First-principles data

bare Mo(110) versus amorphous SiO2 with 4.1 OH per nm², initial uptake of tricarbonyl(trimethylenemethane)ruthenium after the inhibitor ethanol (100 Pa; a layer with a one-molecule gap in each cell wherever it stays), precursor at 10 Pa by transition-state theory on r²SCAN+rVV10 (no better than guessing on published processes) (remark: this method missed its lab check on sticking probabilities; first steps on ideal surfaces, not a film's selectivity; one patch of a glass that a learned potential made; the reference surface relaxed to a lower form; the slab has a lower form; this approach missed its lab check on selectivity; uptake on Mo(110) is rough) => log10[uptake rate on Mo(110) / uptake rate on SiO$_2$] at 150 °C -3.4